{"compound": "Al₂Mo₃C", "space_group": "P4₁32", "system": "substitutional indium impurity at the aluminum site (In_Al), 1 in 8", "method": "HSE06", "ΔE_sub [eV]": 1.1}
{"compound": "Ni₃Pt₂Y", "space_group": "P6/mmm", "system": "substitutional lutetium impurity at the yttrium site (Lu_Y), 1 in 6", "method": "r²SCAN", "remark": "doubtful", "ΔE_sub [eV]": 0.1}